Calculated properties

AlMeCl2 adsorbed on hydroxylated monoclinic ZrO2(-111), with 4.5 bridging OH per nm², 0.75 intact molecules per nm²
functional: r2SCAN+rVV10
remark: a bond of the surface opens
min. d(Cl–Zr), adsorbate Cl to surface Zr: 2.68 Å
min. d(Al–O), adsorbate Al to surface O: 1.83 Å
shortest hydrogen bond donated by surface O-H groups, H···Cl distance: 2.40 Å
largest Al-Cl bond length change upon adsorption: 0.255 Å
largest Al-C bond length change upon adsorption: 0.047 Å
largest C-H bond length change upon adsorption: 0.006 Å